DFT results

HSE06 on r2SCAN+rVV10 geometries gives P21/c ZrO2 (clamped to the polar phase's (101) plane at -2% biaxial strain, in its own lowest orientation) (remark: not checked against measurements; the monoclinic phase is strongly distorted) a calculated band gap of 5.91 eV.
HSE06 on r2SCAN+rVV10 geometries gives polar orthorhombic (Pca21) ZrO2 with In on 12.5% of the cation sites and compensating vacancies on 3.12% of the O sites (stress-free, one quasi-random Zr28In4O62 cell, uniform polarization reversal with the polar and spacer layers swapping roles) a calculated band gap (at the transition state) of 5.16 eV.
HSE06 on r2SCAN+rVV10 geometries predicts that tetragonal (P42/nmc) ZrO2 with Gd on 6.25% of the cation sites and compensating vacancies on 1.56% of the O sites (clamped to the polar phase's (111) plane at -2% biaxial strain, in its own lowest orientation, one quasi-random Zr30Gd2O63 cell) (remark: not checked against measurements; 4f levels left out) has a calculated band gap (counting any defect levels) of 5.68 eV.
DFT-HSE06 gives ZrO2 in the tetragonal P42/nmc phase with 12.5% tellurium substitution on the cation sublattice (stress-free, one quasi-random Zr28Te4O64 cell) (remark: not checked against measurements; the tetragonal cell is distorted, and is tetragonal only on average) a calculated band gap (counting any defect levels) of 4.48 eV.